Computed values

formula & case & method & remark & result \\
\hline
freestanding (211)-oriented antipolar Pbca Hf$_{0.5}$Zr$_{0.5}$O$_2$ thin film with a thickness of 5 cation layers & indexed on a 10.0 × 5.2 × 5.1 Å cell, Hf and Zr in alternate planes, with 3 HF taken up on each face per 90 Å² cell & r2SCAN+rVV10 & not checked against measurements; sensitive to the arrangement of H; the k-mesh can miss a band edge & electron affinity (from the bulk band edge, face with the higher vacuum level) 3.45 eV; electron affinity (from the bulk band edge, face with the lower vacuum level) 2.76 eV \\
free-standing HfO$_2$ slab (parent phase: tetragonal P42/nmc, orientation: (112), cation layers: 8) & indexed on a 3.6 × 3.6 × 5.2 Å cell, with 1 × (3 O replaced by 2 N) on each face per 36 Å² cell & one-shot HSE06 on r2SCAN+rVV10 orbitals and geometries & not checked against measurements; it may have no barrier to the lower form; only metastable; the k-mesh can miss a band edge & electron affinity (from the bulk band edge, mean of both faces) 0.68 eV \\
free-standing ZrO$_2$ slab (parent phase: tetragonal P42/nmc, orientation: (101), cation layers: 5) & indexed on a 3.6 × 3.6 × 5.2 Å cell, with 4 × (O replaced by NH) on each face per 45 Å² cell & r2SCAN+rVV10 & not checked against measurements; sensitive to the arrangement of H; the k-mesh can miss a band edge & electron affinity (from the bulk band edge, face with the higher vacuum level) 1.40 eV; electron affinity (from the bulk band edge, face with the lower vacuum level) 1.34 eV \\